Simulation summary

| compound | space group | system | theory | remark | result |
|---|---|---|---|---|---|
| NbSTe | - | sheet | DFT (PBE) | - | average nearest-neighbor distance ⟨d_NN⟩ 2.593 angstrom; thickness d from the bottommost to the topmost atom 3.363 angstrom; unit-cell parameter a 3.534 angstrom; average distance from the Nb site to its 6 nearest neighbors 2.653 angstrom |
| TaNb2W4Al | P4/mmm | (110)-plane biaxial strain: +3.6%, cell clamped out of plane | r2SCAN meta-GGA | - | average nearest-neighbor distance ⟨d_NN⟩ 2.835 angstrom; distance from aluminum to the closest atom in its first coordination shell 2.883 angstrom; d_max from Al to its first coordination shell 2.883 angstrom |
| ZrTiV2N4 | P2/m | +2.4% biaxial strain in the (001) plane, other dimensions held | r2SCAN meta-GGA | doubtful | average nearest-neighbor distance ⟨d_NN⟩ 2.141 angstrom; distance from zirconium to the closest atom in its first coordination shell 2.224 angstrom; d_max from Zr to its first coordination shell 2.229 angstrom |
| ScN | Fm-3m | on the lattice of TbN | DFT (PBE) | - | average nearest-neighbor distance ⟨d_NN⟩ 2.454 angstrom; average distance from the Sc site to its 6 nearest neighbors 2.454 angstrom |
| ordered Si0.125Ge0.875 | Pmm2 | shear strain of +1.5% between the [100] and [010] directions | DFT (PBE) | - | average nearest-neighbor distance ⟨d_NN⟩ 2.465 angstrom; distance from silicon to the closest atom in its first coordination shell 2.439 angstrom; d_max from Si to its first coordination shell 2.451 angstrom |
| zirconium tetrachloride | C2/c | with the lattice vectors of TiCl4 | PBE+D3(BJ) | - | average nearest-neighbor distance ⟨d_NN⟩ 2.383 angstrom; average distance from the Zr site to its 6 nearest neighbors 2.488 angstrom |
| perovskite potassium zinc fluoride | - | with the lattice vectors of KNiF3 | DFT (PBEsol) | - | average nearest-neighbor distance ⟨d_NN⟩ 2.154 angstrom; average distance from the Zn site to its 6 nearest neighbors 1.990 angstrom |
| FeNi5 | P-3m1 | +2.4% axial strain along [0001] at fixed cross-section | DFT (PBE) | - | average nearest-neighbor distance ⟨d_NN⟩ 2.495 angstrom; distance from iron to the closest atom in its first coordination shell 2.495 angstrom; d_max from Fe to its first coordination shell 2.546 angstrom |
| ordered Si0.5Ge0.5 | R3m | (0001)-plane biaxial strain: +1%, cell clamped out of plane | DFT (PBEsol) | - | average nearest-neighbor distance ⟨d_NN⟩ 2.396 angstrom; distance from silicon to the closest atom in its first coordination shell 2.384 angstrom; d_max from Si to its first coordination shell 2.418 angstrom |
| SnBiSbTe4 | - | 2D sheet, -1% in-plane biaxial strain | DFT (PBEsol) | - | average nearest-neighbor distance ⟨d_NN⟩ 3.026 angstrom; thickness d from the bottommost to the topmost atom 11.23 angstrom; distance from antimony to the closest atom in its first coordination shell 2.941 angstrom; d_max from Sb to its first coordination shell 3.198 angstrom |
| lithium tetraiodoaluminate | - | 2D sheet | DFT (PBE) | - | average nearest-neighbor distance ⟨d_NN⟩ 2.794 angstrom; thickness d from the bottommost to the topmost atom 3.271 angstrom; unit-cell parameter a 4.109 angstrom; b 7.196 angstrom; average distance from the I site to its 3 nearest neighbors 2.879 angstrom |
| Ge2Si3C3Sn2 | R3m | +2.4% biaxial strain in the (0001) plane, other dimensions held | DFT (PBE) | - | average nearest-neighbor distance ⟨d_NN⟩ 2.129 angstrom; distance from germanium to the closest atom in its first coordination shell 2.349 angstrom; d_max from Ge to its first coordination shell 2.414 angstrom |
| Cs6CoZnCl10 | I-42m | -2.4% uniaxial strain along [110], other dimensions held | DFT (PBEsol) | - | average nearest-neighbor distance ⟨d_NN⟩ 2.751 angstrom; distance from chlorine to the closest atom in its first coordination shell 2.216 angstrom; d_max from Cl to its first coordination shell 3.572 angstrom |
| ZnGeSe2 | - | 2D sheet, with the lattice vectors of CdGeSe2 | DFT (PBEsol) | - | average nearest-neighbor distance ⟨d_NN⟩ 2.516 angstrom; thickness d from the bottommost to the topmost atom 4.256 angstrom; average distance from the Zn site to its 4 nearest neighbors 2.459 angstrom |
| TiSSe | - | 2D sheet, with the lattice vectors of MoSSe | DFT (PBEsol) | - | average nearest-neighbor distance ⟨d_NN⟩ 2.400 angstrom; thickness d from the bottommost to the topmost atom 3.207 angstrom; average distance from the Ti site to its 6 nearest neighbors 2.429 angstrom |
| ordered Ga0.75Al0.25P | Cm | (001)-plane biaxial strain: +3%, cell clamped out of plane | DFT (PBE) | - | average nearest-neighbor distance ⟨d_NN⟩ 2.418 angstrom; distance from phosphorus to the closest atom in its first coordination shell 2.403 angstrom; d_max from P to its first coordination shell 2.452 angstrom |